First-principles data

shorted KNbO3 FeCAP (P4mm phase, (001) orientation) with SrO-terminated SrMoO3(001) on both sides, 17 cation planes thick, ending in NbO2, cubic perovskite SrMoO3 strained to fit the film, started as one domain, polarity named as it started by TASK on r2SCAN+rVV10 geometries (remark: the same calculation in HSE06 missed its lab check; the film split into two opposed domains, so its polarization and field are only means; sensitive to the k-mesh; carriers spilled into the film in r2SCAN+rVV10, so barriers and fields reflect a pinned band edge, not the interface; rough, as the potential in the film isn't linear) => Φn (P pointing away from the interface) -0.36 eV, n-type SBH (polarization into the interface) -0.35 eV, Φp (P pointing away from the interface) 2.78 eV, Φp (P pointing toward the interface) 2.76 eV
the gas-phase dissociative electron attachment e⁻ + GaMe2(iPr-amd) → GaMe(iPr-amd)⁻ + CH3, iPr-amd: N,N'-diisopropylacetamidinato by B2GP-PLYP-D3(BJ)//ωB97X-D3(BJ) (remark: not checked against measurements) => 0 K thermochemical threshold energy 2.49 eV
wurtzite aluminium nitride, Si-on-Al substitution next to a Zn-on-Al substitution, charge +1, spin 1/2, about C1 symmetry, nucleus: Al with 4 N at 1.87 to 1.91 Å, 1.91 Å from the atom with the most spin by PBEsol on HSE06 geometries (remark: the isotropic part lacks core polarization) => a_iso(²⁷Al) -15.1 MHz, ²⁷Al dipolar hyperfine coupling b (A∥ = a_iso + 2b) 0.50 MHz
amorphous 1:3:2 indium-gallium-zinc oxide, O atom (bonded to 2 In and 2 Ga; 2.97 Å from the defect) (the higher in coupling of 2 such) at interstitial H (charge -1; as a hydroxyl; nearest metals Zn at 2.7 Å, Ga at 2.7 Å, Ga at 2.9 Å, In at 2.9 Å and Ga at 3.2 Å) by HSE06 on r2SCAN geometries (remark: such values missed their lab check; a learned potential made the glass; metals trap two of the electrons, and in HSE06 such forms are almost never as stable as charge +1) => ¹⁷O quadrupole coupling constant (C_Q) 1.37 MHz
heavily magnesium-doped BAs (F-43m, 2.3×10²¹ dopant atoms/cm³ on 6.25% of the boron sites), periodically repeated neutral dopants, lattice constants fixed at the undoped r2SCAN values, no SOC by r2SCAN (remark: not checked against measurements) => free-hole density normalized to the dopant density (p/N_dop) 1
amorphous HfO2 with 6.7 OH per nm², reaction O-Zr(C5H5)(NMe2)2* + H2O → O-Zr(C5H5)(NMe2)(OH)* + HNMe2 (co-reactant's ligand exchange; following O-H* + ZrCp(NMe2)3 → O-Zr(C5H5)(NMe2)2* + HNMe2; the grafted Zr is bonded to one O and one OH of the surface), 1.19 nm² cell by RPBE//r2SCAN+rVV10 (remark: r2SCAN+rVV10 missed its lab check on barriers; one patch of a glass that a learned potential made) => reaction barrier with respect to the adsorbed initial state 0.67 eV, TS energy relative to isolated reactants 0.47 eV, backward barrier from an intermediate 0.89 eV, overall barrier height including desorption, max(Ej − Ei) over all states i and later states j 0.67 eV
an extra Hf atom in amorphous TaC, relaxed from the largest voids, mean over sites by PBEsol on r2SCAN geometries (remark: not checked against measurements; a learned potential made the glass; the glass settled further at some sites) => solution energy with respect to elemental bulk Hf -2.35 eV
unmodified silver (111), ordered monolayer of the carboxylic acid C8H8O2 (R-COOH → RCOO* + ½ H2, R = benzyl), coverage 3.47 molecules nm⁻², 1 per surface cell by rev-vdW-DF2 => average number of bonds to the surface 3 per molecule, average O(molecule)–Ag(surface) bond distance 2.37 Å
amorphous In-Ga-Zn oxide (In:Ga:Zn = 2:3:1), O atom (bonded to 2 In and 1 Zn; 2.40 Å from the defect) at an O vacancy (charge +2; the missing O was bonded to 2 In and 1 Ga; nearest metals In at 2.1 Å, In at 2.4 Å, Ga at 2.8 Å, Ga at 3.1 Å and Zn at 3.3 Å) by r2SCAN (remark: such values missed their lab check; a learned potential made the glass; includes a lasting rearrangement of the glass) => ¹⁷O quadrupole coupling constant (C_Q) 5.32 MHz, EFG asymmetry parameter η 0.53
decomposition of adsorbed SiH3N(C(CH3)(NCH(CH3)2))(CH(CH3)2) to adsorbed SiH2N(C(CH3)(NCH(CH3)2))(CH(CH3)2) and an adsorbed hydrogen atom on the Ni termination of δ-Ni2Si(100) (indexed with b < a < c) by r2SCAN+rVV10//rev-vdW-DF2 (remark: the same calculation in rev-vdW-DF2 missed its lab check; a lower, chelated state may have been missed; it probably has a faster way to split) => forward activation barrier from the adsorbed reactant 0.00 eV
diffusion of the Si vacancy along the coincidence interface of tetragonal WSi2(110) with Ta-terminated WC-type TaN(0001), 4:9 lattice match, 0.2° rotation, strains of 3.1% and 2.3% in TaN by PBEsol (remark: the same calculation in r2SCAN missed its lab check; an idealized interface) => energy of the defect at the boundary minus that of the same defect in bulk WSi2 -0.85 eV
S diffusion along the Σ11 symmetric tilt grain boundary of fcc Ir with boundary plane (113) and tilt axis [1-10] by RPBE (remark: the same calculation in r2SCAN missed its lab check) => sum of migration energy along [1-10] and any defect formation energy 2.22 eV, sum of migration energy along [33-2] and any defect formation energy 2.93 eV, activation energy in the easiest direction minus the bulk value -0.40 eV, segregation-corrected activation energy difference, Qgb + E_seg − Q_bulk (easiest direction) -1.20 eV
hafnium(IV) silicate (space group I41/amd), B-on-Si substitution next to a P-on-Si substitution, lowest-energy configuration for each charge state by r2SCAN (remark: not checked against measurements) => lowest eigenvalue of the elastic dipole tensor in charge state 0 (positive for lattice expansion) -20.0 eV, second-largest principal component of the elastic dipole tensor for charge state 0 (positive if the defect expands the lattice) -10.6 eV, largest principal value of the elastic dipole tensor in charge state 0 (positive for lattice expansion) -10.3 eV
hydroxylated α-quartz SiO2(0001) (9.7 geminal OH/nm²), surface O atom (bonded to Si, and to Al of the adsorbate; accepting an H bond from O; 0.2 Å below the adsorbate-free surface's top heavy atom) beside the adsorbed product of the step O-H* + AlMe3 → O-AlMe2* + CH4, surface concentration Γ = 0.70 nm⁻² by r2SCAN ΔSCF on r2SCAN+rVV10 geometries (remark: its lab check passed, but had no case like this; the product may have lower forms) => EB(O 1s) (adsorbate-free surface E_vac = 0, calibrated to one experimental line) 536.75 eV, ΔBE(O 1s) vs. the substrate peak -1.25 eV, initial-state contribution to the O 1s core-level shift relative to the substrate peak -1.11 eV, ΔBE_final(O 1s) vs. substrate peak -0.14 eV
rhodium aluminide (space group Pm-3m), He bound to the Rh vacancy, He adjacent to 8 Al and 6 Rh by r2SCAN => smallest ħω of the three localized He modes in a rigid host lattice 64 meV, He vibrational energy ħω (middle of three modes, frozen host lattice) 64 meV, highest He vibrational frequency ħω in the rigid-lattice approximation 64 meV
reaction AlH3(N(CH3)3)* → AlH3* + N(CH3)3* on Al/Sc-terminated Al3Sc(111) precovered with 5.2 I per nm², 1.16 nm² surface supercell by rev-vdW-DF2 (remark: this method missed its lab check on clean surfaces' barriers; the layer rearranges into a higher form than its reference, and a lower one may exist; no saddle was found on the path) => barrier along the proposed path, relative to the adsorbed reactant 1.17 eV
Si2Cl6 adsorbed on Si-terminated C54-TiSi2(111) precovered with 8.8 Cl per nm², 1.36 nm² cell by rev-vdW-DF2 (remark: the surface itself rearranges; the layer rearranges into a lower form than its reference; the layer has a lower arrangement that the search missed; the search may have missed a lower arrangement of the layer; may include a further rebuilding of the surface) => length of the Cl–Si bond in the adsorbed state 2.05 Å, length of the Si–Si bond in the adsorbed state 2.35 Å
β-Si3N4 (space group P63/m), interstitial C, charge -2, no free-carrier scattering, averaged over directions by r2SCAN + T-matrix and Boltzmann transport (remark: this method missed its lab check on dopants that give free carriers; the defect's scattering is probably a little low; rough, as it's largely extrapolated to long waves; this method makes the pure crystal's conductivity far too high) => lattice thermal conductivity at 300 K for a defect concentration of 1 × 10²¹ cm⁻³ 27.6 W/mK
the reaction CH3C(CH3)NCHCH* → CH3CCH3* + CHCHN* on Al-terminated NiAl(100) by rev-vdW-DF2 => nitrogen-carbon distance in the activated complex (bond being broken) 2.25 Å, ν_imag of the transition state (magnitude, slab frozen) 282 1/cm, transition-state net Bader charge of the adsorbate -2.79 e, ΔZPE‡ (forward) -0.13 eV
ordered Hf0.5Zr0.5O2 (space group Cmmm), Er-on-Zr substitution by HSE06 (remark: a lower state may be missing; the host's gap may be too narrow; not checked against measurements; 4f levels left out) => transition level ε(+1/−1) measured from the VBM 0.40 eV
Ca-doped monoclinic HfO2 (P21/c) with Ca on 6.25% of cation sites and charge-compensating vacancies on 3.12% of O sites, εxx = εyy = +2% referred to the polar phase's (111) plane, this phase's own lowest-energy orientation, one SQS realization, Hf30Ca2O62 by r2SCAN (remark: not checked against measurements) => total energy difference with respect to the Pca2_1 ferroelectric film -1.2 meV per formula unit
freestanding (-111)-oriented monoclinic ZrO2 (P21/c) thin film with a thickness of 6 cation layers, Zr-site Be doping at mid-thickness, 1 Be and 1 vacant O site per 44 Å² of film, uncapped by r2SCAN on r2SCAN+rVV10 geometries (remark: not checked against measurements) => E_sol per Be (wurtzite BeO → monoclinic ZrO2) 3.039 eV per Be, doping-induced change in vacuum-level offset (absolute value) 0.31 eV
reaction Al(C2H5)(acac)* → Al(C2H5)* + acac* on Al/Cu-terminated η2-CuAl(001) (axes b < c < a), acac: acetylacetonate by RPBE//rev-vdW-DF2 (remark: this method puts whole depositions too far uphill) => reaction energy E_rxn, non-interacting separate adsorbates 0.59 eV
interstitial H in amorphous In-W oxide (In:W = 5:1), 165-atom sample no. 1, Fermi level at the conduction band minimum, against ½H2 by HISS (remark: a learned potential made the glass; the activation energy is too high, to judge by measurements on In-Ga-Zn oxides) => combined formation (lowest) and long-range migration energy, E_f + Eb, in the +1 charge state 0.65 eV